DFT-PBEsol run on orthorhombic GdAlO3, Cd_Al center, 1 of 8 replaced finished: substitution energy = 8.17 eV
DFT-PBEsol run on V4W5 (I4/mmm), neutral W_V center, periodic cell with 27 atoms finished: density of states within about 0.4 eV of the Fermi level = 0.707 states/eV per atom
DFT-PBEsol run on NiCu (R-3m), (10-11) surface, 8.5 Å film finished: work function = 4.92 eV
BEEF-vdW run on MnFe2Ni2 (R-3m), (0001)-oriented surface, film 4.0 angstroms in thickness finished: work function = 4.02 eV
DFT-PBEsol run on Hf3N (R-3c), (10-10)-oriented surface, film 8.0 angstroms in thickness finished: computed band gap = 0.00 eV
DFT (r2SCAN) run on CaMgW2O8 (I-4) finished: density = 6.456 g/cm³, mean distance to the nearest neighbour = 1.894 Å, lattice constant a = 5.124 Å, lattice constant c = 10.97 Å, mean distance from Ca to its 8 nearest neighbours = 2.399 Å, mean distance from Mg to its 8 nearest neighbours = 2.316 Å
DD-r2SCANH run on Cs2CaI4 (I4/mmm), Se substituting for I (2-fold site), 1 in 20 (remark: doubtful: the cells may be in different spin or electronic states, so their differences needn't come from the stated change) finished: computed widest gap near the Fermi level = 3.308 eV, computed gap between filled and empty levels = 3.308 eV
HSEsol run on TaMoS4 (Pmma) finished: density of states within about 0.4 eV of the Fermi level = 0.296 states/eV per atom
r2SCAN+D3(BJ) run on HfS2Cl2 (C2/m) finished: mean distance from S to its nearest neighbour = 2.060 Å
DFT-PBEsol run on PdPtGe (P31m), Ga_Ge center (next to 6 Pd and 3 Pt), 1 of 9 replaced finished: density of states within about 0.4 eV of the Fermi level = 0.271 states/eV per atom
N12 run on L12 PdCu3, Nb_Cu center, 1 of 24 replaced (remark: doubtful: it includes the strain energy of another functional's geometry) finished: substitution energy = 0.19 eV
DFT (r2SCAN) run on AuAg2 (Immm) finished: formation energy = -0.07 eV per atom